LDA gives a (010)-oriented surface of ordered Hf0.5Zr0.5O2 (P21/m) (3.6 Å film) (remark: doubtful: it includes the strain energy of another functional's geometry) a surface energy γ of 1.16 J/m^2.
SevenNet-0 (machine-learned potential) predicts that a (100)-oriented surface of Fe2Co (Fmmm) (5.6 Å film) has a surface energy γ of 2.08 J/m^2.
revPBE predicts that a (010)-oriented surface of Y3AlO6 (Cm) (3.5 Å film) (remark: doubtful: it includes the strain energy of another functional's geometry) has a surface energy γ of 0.76 J/m^2.
PBE predicts that a (110)-oriented surface of ordered Al0.5Ga0.5As (P4/mmm) (13.4 Å film) has a surface energy γ of 0.37 J/m^2.
r2SCAN predicts that a (010)-oriented surface of ordered Sc0.75Al0.25N (C2/m) (4.6 Å film) has a surface energy γ of 3.09 J/m^2.
PBEsol predicts that a (110)-oriented surface of FeSi-type PtGa (10.4 Å film) has a surface energy γ of 1.43 J/m^2.
PBE predicts that a (100)-oriented surface of D023 hafnium trialuminide (5.9 Å film) (remark: doubtful: it includes the strain energy of another functional's geometry) has a surface energy γ of 1.72 J/m^2.
PET-OMAD-S (machine-learned potential) gives the (100) surface of Pt2Si (I4/mmm) (11.9 Å film) (remark: doubtful) a surface energy γ of 1.62 J/m^2.
EAM (force field) gives a (100)-oriented surface of TiW (P21/m) (5.5 Å film) a surface energy γ of 2.27 J/m^2.
PBE+D3(BJ) gives a (11-20)-oriented surface of In3P2As (P3m1) (4.3 Å film) (remark: doubtful: it includes the strain energy of another functional's geometry) a surface energy γ of 0.66 J/m^2.
PBEsol gives a (100)-oriented surface of ordered PdGe0.5Si0.5 (Pmn21) (5.2 Å film) a surface energy γ of 1.40 J/m^2.
RPBE gives a (100)-oriented surface of ordered Ta0.5Nb0.5C (C2/m) (11.1 Å film) (remark: doubtful: it includes the strain energy of another functional's geometry) a surface energy γ of 1.32 J/m^2.